Compound; Symmetry; Case; Theory; Remark; Result
indium gallium oxide (amorphous, 3 In per 1 Ga); -; "In atom (bonded to 6 O; 3.19 Å from the defect) at an O vacancy (charge +2; the missing O was bonded to 3 In; nearest metals In at 2.5 Å, In at 2.6 Å, In at 2.9 Å, Ga at 3.1 Å and In at 3.2 Å)"; HSE06 on r2SCAN geometries; "such values missed their lab check, which had only other elements; a learned potential made the glass; includes a lasting rearrangement of the glass"; indium-115 quadrupolar coupling C_Q 192 MHz
Zn at the Σ7 (0001) twist grain boundary in hcp Ru; -; one solute atom per 1.33 nm²; RPBE; the same calculation in r2SCAN missed its lab check; solute segregation energy to the lowest-energy site from a substitutional site in bulk Ru (negative if bound) -0.62 eV
cubic In2O3; -; Zn(In)–F(O) pair, charge +1, spin 1/2, on the In site with 6 O at a mean 2.19 Å, about C1 symmetry; HSE; -; "summed spin population Σρ(F) 0.00 electrons; summed spin population Σρ(In) -0.03 electrons; summed spin population Σρ(O) 1.01 electrons; summed spin population Σρ(Zn) 0.01 electrons"
amorphous In-Ga oxide (In:Ga = 1:1); -; "O atom (bonded to 2 In and 1 Ga; 2.78 Å from the defect) at an O vacancy (charge 0; the missing O was bonded to 3 In and 1 Ga; nearest metals Ga at 1.6 Å, In at 2.1 Å, In at 2.3 Å, In at 2.6 Å and In at 3.2 Å)"; r²SCAN; "not checked against measurements; a learned potential made the glass; with the core hole its sign may differ"; "O 1s binding energy shift without final-state effects, relative to the O average in the defect-free film -0.22 eV; O 1s binding energy shift without final-state effects, relative to the same atom in the absence of the defect 0.12 eV"
first TS of the aqueous MoO2(OH)-OMoO2OH + HF reaction (Mo-O bond breaking, cluster model of MoO3); -; "6 further explicit waters, etchant at 1 mol/L, a path on which the metal first binds the new group; at this point: Mo-F forms and H transfer"; B3LYP-D4/C-PCM; -; "Mo–O(leaving group) distance 1.865 Å; imaginary-mode frequency ν_i (magnitude) 69 1/cm; interatomic distance r(Mo-F) for the developing bond 2.675 Å; entering group–reaction centre–leaving group angle 73 degrees"
bare Ta(110); -; "C atom (bonded to 3 H and Si; one of 3 alike) of intact adsorbed SiMe3(NMe2), coverage 0.81 per nm²"; RPBE ΔSCF on r2SCAN+rVV10 geometries; "its lab check passed, but had no case like this; the hole is probably overscreened in this small cell; a charge-transfer final state, so the main line may lie higher"; C 1s BE (vs. E_F, one-point calibration to experiment) 285.23 eV
monoclinic (P21/c) Hf0.5Zr0.5O2 with Ba on 6.25% of the cation sites and W on 6.25% of the cation sites; -; stress-free, one quasi-random Hf14Zr14Ba2W2O64 cell; HSE; not checked against measurements; ε_∞ (mean) 4.40
Hf1 O4 Si1; I41/amd, no. 141; V(Hf)–Si(Hf) pair, in its lowest form at each charge; DD-r2SCAN; "the supercell may bias an open shell's anisotropy; not checked against measurements"; "lowest principal elastic dipole moment at charge 0 (positive sign: defect expands the lattice) -3.6 eV; second-largest principal component of the elastic dipole tensor for charge state 0 (positive if the defect expands the lattice) 8.2 eV; highest principal component of the elastic dipole tensor, P_max (charge state 0, positive for expansion of the host) 21.2 eV"
the reaction SiH3Cl* → SiH3* + Cl* on Ru/Si-terminated CsCl-type RuSi(110) precovered with 12.3 F per nm²; -; 0.97 nm² cell; rev-vdW-DF2; "this method missed its lab check on clean surfaces' barriers; the surface itself rearranges; the layer rearranges into a lower form than its reference; an adsorbed state may be short-lived; it may split as it lands; the layer has a lower arrangement that the search missed; the barrier may be far too high, as the path may not begin at the reactant's lowest pose; counts from the reactant's rearranged layer; the top may be too high, as its layer is in a higher form than the reactant's; may include a further rebuilding of the surface; only an estimate, as no saddle converged"; E_TS − E_IS, with the adsorbed reactant as initial state 1.48 eV
AlAs (aluminum arsenide); F-43m, no. 216; Al primary knock-on atom (PKA), bonded to 4 As, 144-atom cell at 0 K, kicked about 3° off [100], 53° from pointing at a bonded neighbour, on a line that passes 1.8 Å from the As atom 4.3 Å ahead; r2SCAN molecular dynamics; "not checked against measurements; from the kinematics of one head-on collision with a free atom"; "E_min of H ions to transfer E_d (any surviving defect) 171 eV; E_min of He ions to transfer E_d (any surviving defect) 52.7 eV; E_min of B ions to transfer E_d (any surviving defect) 29.0 eV; E_min of F ions to transfer E_d (any surviving defect) 24.4 eV; E_min of Ar ions to transfer E_d (any surviving defect) 24.6 eV; E_min of As ions to transfer E_d (any surviving defect) 30.4 eV"
rutile (TiO2); -; Mg(Ti) center, net spin 0 μB at charge 0 and 1 μB at charge -1, in a metastable form at charge -1; HISS; "the same atoms are lower as another defect; one charge is never the lowest (negative U); depends on the cell's size; such values missed their lab check"; "E(q = 0, R_eq of q = -1) − E(q = 0, R_eq of q = 0) 1.12 eV; Huang–Rhys factor for lattice relaxation after the charge-state change -1 → 0, evaluated in charge state 0 17; effective phonon energy ħΩ in charge state 0, along the 0/-1 configuration coordinate 62 meV; E(q = -1, R_eq of q = 0) − E(q = -1, R_eq of q = -1) 1.09 eV; Huang–Rhys factor for lattice relaxation after the charge-state change 0 → -1, evaluated in charge state -1 17; effective phonon energy ħΩ in charge state -1, along the 0/-1 configuration coordinate 58 meV"
aqueous Al-O scission with HF as the etching species (Al(OH)F(H2O)-OAl(OH)2(H2O) cluster for Al2O3); -; 3 further explicit waters, etchant at 1 mol/L, a path on which the metal first binds the new group; ωB97M-V/C-PCM//B3LYP-D4; "this method missed its lab check; the change with temperature is unreliable; the metal has fewer neighbors than in many solids, so may react far more easily than its film; the metal may hold too few waters; ωB97M-V's barriers on metals are below measured ones; forms with a further bridge, which can be much lower, were left out"; log10(k_Eyring/s⁻¹) per bond at 80 °C with 1 mol/L etchant 4.5